Simulation summary

We ran GGA-PBE on rock-salt LaSe (Fm-3m) (at 3 GPa) and found that its electronic DOS in a window of about ±0.2 eV centered on the Fermi energy is 0.603 states/eV per atom and its average Fermi velocity is 6.771 10⁵ m/s.
We ran optB88-vdW on SbNbTe4 (P-6m2, hexagonal) (under 1 GPa) and found that its electronic DOS in a window of about ±0.2 eV centered on the Fermi energy is 0.857 states/eV per atom.
When MoGeSi (I4mm) (-2.4% biaxial strain in the (110) plane) is calculated with r2SCAN+rVV10 (remark: doubtful), the electronic DOS in a window of about ±0.2 eV centered on the Fermi energy is 0.074 states/eV per atom.
We ran DFT-LDA on TiWTa2Si4 (Pmm2, orthorhombic) and found that its electronic DOS in a window of about ±0.2 eV centered on the Fermi energy is 0.446 states/eV per atom.
We ran GGA-PBEsol on PtNi3SiGe3 (Pm) (+1.6% biaxial strain in the (001) plane, other dimensions held) and found that its electronic DOS in a window of about ±0.2 eV centered on the Fermi energy is 0.317 states/eV per atom, its energy relative to the unstrained structure is 7.780 meV/atom and its mean in-plane stress σ∥ (positive = tensile) is 5.657 GPa.
When AlScTe2H2 (Pmm2, orthorhombic) (under 16 GPa) is calculated with GGA-PBEsol, the electronic DOS in a window of about ±0.2 eV centered on the Fermi energy is 0.192 states/eV per atom.
We ran GGA-PBE on SnHg5 (R32, rhombohedral) (+3% [0001] uniaxial strain, lateral dimensions fixed) and found that its electronic DOS in a window of about ±0.2 eV centered on the Fermi energy is 0.357 states/eV per atom.
When NbZrBa2O6 (P4/mmm, tetragonal) ((100) plane strained biaxially by -0.8%) is calculated with GGA-PBEsol, the electronic DOS in a window of about ±0.2 eV centered on the Fermi energy is 0.209 states/eV per atom, the energy relative to the unstrained structure is 2.365 meV/atom and the mean in-plane stress σ∥ (positive = tensile) is -3.109 GPa.
When SnFe3Ge (R3m, rhombohedral) ((0001) plane strained biaxially by -2.25%) is calculated with r2SCAN meta-GGA, the electronic DOS in a window of about ±0.2 eV centered on the Fermi energy is 0.562 states/eV per atom, the spin polarization around the Fermi energy is -31.06 % and the max. atomic spin moment ms is 2.484 μB.
When Heusler Ni2MnGe (Fm-3m, cubic) is calculated with GGA-PBEsol, the electronic DOS in a window of about ±0.2 eV centered on the Fermi energy is 0.676 states/eV per atom, the average Fermi velocity is 4.025 10⁵ m/s, the spin polarization around the Fermi energy is -23.74 % and the max. atomic spin moment ms is 3.357 μB.
When a 2D sheet of NiCoO4 (uniaxial strain εxx = +1%, x ∥ shortest lattice vector) is calculated with GGA-PBEsol, the electronic DOS in a window of about ±0.2 eV centered on the Fermi energy is 0.433 states/eV per atom, the spin polarization around the Fermi energy is -92.13 %, the max. atomic spin moment ms is 0.725 μB, the energy relative to the unstrained structure is 0.977 meV/atom and the uniaxial stress (tension positive) is 1.407 N/m.
When NbGe2 (I4/mmm, tetragonal) (with the lattice vectors of NbSi2) is calculated with GGA-PBE, the electronic DOS in a window of about ±0.2 eV centered on the Fermi energy is 0.300 states/eV per atom and the average Fermi velocity is 7.082 10⁵ m/s.
We ran WC on In2Cu2AuNi (P3m1, trigonal) and found that its electronic DOS in a window of about ±0.2 eV centered on the Fermi energy is 0.299 states/eV per atom.
When Cu2V6CO (P4/mmm, tetragonal) ((001) plane strained biaxially by -1.5%) is calculated with GGA-PBE, the electronic DOS in a window of about ±0.2 eV centered on the Fermi energy is 1.007 states/eV per atom, the energy relative to the unstrained structure is 6.524 meV/atom and the mean in-plane stress σ∥ (positive = tensile) is -6.110 GPa.
We ran rev-vdW-DF2 on Ti2NBr (Pmm2, orthorhombic) (biaxially strained by +1.5% in the (001) plane, cell otherwise fixed) and found that its electronic DOS in a window of about ±0.2 eV centered on the Fermi energy is 0.586 states/eV per atom and its average Fermi velocity is 2.148 10⁵ m/s.
When NbHfC2 (P-6m2, hexagonal) is calculated with SCAN, the electronic DOS in a window of about ±0.2 eV centered on the Fermi energy is 0.613 states/eV per atom and the average Fermi velocity is 3.201 10⁵ m/s.
We ran DFT-LDA on InAsAl2P4 (P3m1, trigonal) (remark: doubtful) and found that its electronic DOS in a window of about ±0.2 eV centered on the Fermi energy is 0.162 states/eV per atom.
We ran GGA-PBEsol on rutile VO2 (P42/mnm) and found that its electronic DOS in a window of about ±0.2 eV centered on the Fermi energy is 0.506 states/eV per atom and its spin polarization around the Fermi energy is 83.03 %.
When Ni2PI (Cm, monoclinic) ((001) plane strained biaxially by +3.6%) is calculated with PW91, the electronic DOS in a window of about ±0.2 eV centered on the Fermi energy is 0.699 states/eV per atom.
We ran DFT-LDA on NiFeMo (P3m1, trigonal) and found that its electronic DOS in a window of about ±0.2 eV centered on the Fermi energy is 1.281 states/eV per atom, its average Fermi velocity is 2.807 10⁵ m/s, its spin polarization around the Fermi energy is -29.72 % and its max. atomic spin moment ms is 2.033 μB.
When C15 CeMg2 (Fd-3m) is calculated with GGA-PBEsol, the electronic DOS in a window of about ±0.2 eV centered on the Fermi energy is 2.843 states/eV per atom, the spin polarization around the Fermi energy is 65.73 % and the max. atomic spin moment ms is 0.865 μB.
When Os3LuB2 (P6/mmm, hexagonal) ((10-10) plane strained biaxially by -0.8%) is calculated with GGA-PBE, the electronic DOS in a window of about ±0.2 eV centered on the Fermi energy is 0.512 states/eV per atom, the energy relative to the unstrained structure is 1.704 meV/atom and the mean in-plane stress σ∥ (positive = tensile) is -3.556 GPa.
We ran WC on CoPt2HfSi4 (Pm, monoclinic) and found that its electronic DOS in a window of about ±0.2 eV centered on the Fermi energy is 0.366 states/eV per atom.
When Sr2TiNbO6 (P4/mmm) is calculated with PW91 (remark: doubtful: the k-mesh, or the interpolation on it, may be too coarse), the electronic DOS in a window of about ±0.2 eV centered on the Fermi energy is 0.192 states/eV per atom.
We ran GGA-PBE on ZrCu (Cm, monoclinic) ((010) plane strained biaxially by +1.5%) and found that its electronic DOS in a window of about ±0.2 eV centered on the Fermi energy is 1.048 states/eV per atom, its energy relative to the unstrained structure is 3.829 meV/atom and its mean in-plane stress σ∥ (positive = tensile) is 2.210 GPa.
We ran GGA-PBE on Al4CuRu (P4/mmm, tetragonal) ((110) plane strained biaxially by -1.5%) and found that its electronic DOS in a window of about ±0.2 eV centered on the Fermi energy is 0.340 states/eV per atom, its energy relative to the unstrained structure is 4.651 meV/atom and its mean in-plane stress σ∥ (positive = tensile) is -3.003 GPa.
When NbO2 (I41/amd, tetragonal) (+1% [110] uniaxial strain, lateral dimensions fixed) is calculated with r2SCAN meta-GGA, the electronic DOS in a window of about ±0.2 eV centered on the Fermi energy is 0.248 states/eV per atom, the energy relative to the unstrained structure is 1.464 meV/atom and the σ (uniaxial, tension positive) is 4.319 GPa.
When FeNiS4 (P2/m) (-1% uniaxial strain along [100]) is calculated with GGA-PBE, the electronic DOS in a window of about ±0.2 eV centered on the Fermi energy is 0.566 states/eV per atom.
We ran DFT-LDA on Sb2Se (P4/nmm, tetragonal) and found that its electronic DOS in a window of about ±0.2 eV centered on the Fermi energy is 0.452 states/eV per atom.
We ran GGA-PBEsol on WTi2N3 (P-3m1, trigonal) and found that its electronic DOS in a window of about ±0.2 eV centered on the Fermi energy is 0.466 states/eV per atom.
We ran DFT-LDA on a 2D sheet of ZrWS3Se and found that its electronic DOS in a window of about ±0.2 eV centered on the Fermi energy is 0.520 states/eV per atom.
We ran GGA-PBE on CuCoGeSi (Pm, monoclinic) (+1.6% [010] uniaxial strain, lateral dimensions fixed) and found that its electronic DOS in a window of about ±0.2 eV centered on the Fermi energy is 0.357 states/eV per atom, its energy relative to the unstrained structure is 1.876 meV/atom and its σ (uniaxial, tension positive) is 2.394 GPa.